DFT results

vdW-DF2 run on (benzene)(1,3-cyclohexadiene)ruthenium adsorbed on bare Mo(110), associative (non-dissociative) adsorption at 0.89 nm⁻² (remark: partly dissociated, with a bond stretched by over 18%) finished: shortest Ru(adsorbate)-Mo(surface) bond length = 2.40 Å